crystal; symmetry; case; theory; defect formation enthalpy ΔHf [eV]
SnAg₇; Fm3̄m, no. 225; neutral tin vacancy defect, Sn-rich limit, 32-atom supercell; PET-OMat-S (machine-learned potential); 0.93